| Crystal | Symmetry | Functional | Formation enthalpy [eV per atom] |
|---|---|---|---|
| Li4Ca2ThAs4 | Immm | r2SCAN | -1.20 |